First-principles data

CH$_{3}$OH* → CH$_{2}$OH* + H* on Ru(10-15) by rev-vdW-DF2 (remark: not checked against measurements) → reaction energy (each species adsorbed separately) -0.44 eV
gaseous Mo(acac)2⁻, quartet, rearranged, anion of: bis(acetylacetonato)molybdenum by PBE0-D3(BJ)//ωB97X-D3(BJ) (remark: the doublet is spin-contaminated, so the true gap may differ much; a ground state's spin is unsure) → electronic energy of the doublet relative to the quartet -0.02 eV